rev-vdW-DF2 run on In2SeS (P3m1), at 4.5 GPa finished: m_h* (harmonic average over directions) = 0.280 mₑ
DFT (PBEsol) run on monoclinic ordered Ge0.5Si0.5O2 (#5), under 6 GPa finished: average volume per atom = 12.9 Å3/atom
rev-vdW-DF2 run on tetragonal Sn5MgO6 (#99) finished: average volume per atom = 17.9 Å3/atom
SevenNet-0 (machine-learned potential) run on monoclinic Co4HfZrSi4 (#12) finished: isotropic shear modulus μ (Hill approximation) = 55.09 GPa, Young's modulus E in the Hill approximation = 149.5 GPa